Simulation summary

With transition-state theory on RPBE with PBEsol's prefactor, we obtain for an isolated Ir adatom at the B-type step (triangular microfacet) on Rh(111) (remark: the same calculation in r2SCAN+rVV10 missed its lab check on barriers; the adatom is metastable, as it's lower once it enters or rearranges the surface) a jump rate per path over the step edge to the lower terrace at 25 °C of 34000 s⁻¹, a jump rate per path over the step edge to the lower terrace at 100 °C of 1.2e+06 s⁻¹, a jump rate per path over the step edge to the lower terrace at 250 °C of 6.8e+07 s⁻¹ and a jump rate per path over the step edge to the lower terrace at 400 °C of 6.4e+08 s⁻¹.
Calculations on a single Ir adatom at a B-type step on Ir(111) with Sn in every other edge site with transition-state theory on RPBE with r2SCAN+rVV10's prefactor (remark: the same calculation in r2SCAN+rVV10 missed its lab check on barriers; the adatom is metastable, as it's lower once it enters or rearranges the surface; the added element's arrangement is assumed) yield a jump rate per path over the step edge to the lower terrace at 25 °C of 0.052 s⁻¹, a jump rate per path over the step edge to the lower terrace at 100 °C of 27 s⁻¹, a jump rate per path over the step edge to the lower terrace at 250 °C of 33000 s⁻¹ and a jump rate per path over the step edge to the lower terrace at 400 °C of 1.7e+06 s⁻¹.